intermetallic PtIn in No. 191
functional: DFT-r2SCAN
ΔE$_f$: -0.6 eV per atom